Computed values

Calculations on HMgPd<sub>3</sub> (Pm-3m) with r²SCAN yield a volume-normalised absorption cross-section of a small spherical particle in water over 400–700 nm of 17 μm²/μm³ and a volume-normalised absorption cross-section of a small spherical particle in water over 700–1350 nm of 7.2 μm²/μm³.
Calculations on Li<sub>8</sub>O<sub>6</sub>Tc (R-3) with r²SCAN yield an E<sub>form</sub> of -2.00 eV atom⁻¹.
Calculations on Br<sub>8</sub>CdKPu<sub>2</sub> (P2/m) with r²SCAN+rVV10 yield a density of states at the Fermi level with spin-orbit coupling of 0.65 per eV per atom.
Calculations on C<sub>18</sub>H<sub>48</sub>GeSi<sub>4</sub> (R3) with HSE06 yield a theoretical electronic band gap of 5.82 eV.
Calculations on La3Ni7Ru2 (R-3m) with r²SCAN yield a product of resistivity and electron mean free path along the least favourable axis of 41.3 ×10⁻¹⁶ Ω m².
With r²SCAN, we obtain for Bi<sub>2</sub>FGdO<sub>4</sub> (P4/mmm) a m<sub>e</sub>* of 0.30 m0.
With r²SCAN, we obtain for BaCr<sub>2</sub>HgO<sub>8</sub> (R-3) a bandgap (r2SCAN, SOC not included) of 2.46 eV.
Calculations on CH<sub>2</sub>ClI (Pna2<sub>1</sub>) with r²SCAN+rVV10 yield an E<sub>form</sub> of -0.13 eV atom⁻¹.
With r²SCAN+rVV10, we obtain for C5H9NO6P2S (P-1) a mean Bader atomic volume of carbon of 9.7 Å3, a mean Bader atomic volume of hydrogen of 3.5 Å3, a mean Bader atomic volume of phosphorus of 3.5 Å3, a mean Bader atomic volume of oxygen of 17.3 Å3, a mean Bader atomic volume of nitrogen of 12.9 Å3 and a mean Bader atomic volume of sulfur of 23.1 Å3.
With r²SCAN, we obtain for Al<sub>3</sub>PdSc<sub>2</sub> (P6<sub>3</sub>/mmc) a shortest Pd–Al bond length of 2.63 Å and a shortest Sc–Al bond length of 3.06 Å.
With r²SCAN+U, we obtain for TlMnScF6 (P312) a formation energy relative to the convex hull of 46 meV per atom, a density ρ of 4.35 g/cm^3 and a ΔE<sub>f</sub> with SOC of -3.270 eV atom⁻¹.
Calculations on Ag<sub>2</sub>ScSn (Pmmn) with r²SCAN yield an unscreened Drude ħω_p of 3.59 eV, an unscreened plasma energy (minimum over polarisation directions) of 2.89 eV, a ħω of the lowest plasmon of 11.34 eV, a plasmonic quality factor −ε<sub>1</sub>/ε<sub>2</sub> at 633 nm of 0.08, a percentage of solar radiation absorbed by an opaque slab of 43 % and a visible transmittance T<sub>vis</sub> at a film thickness of 10 nm of 26 %.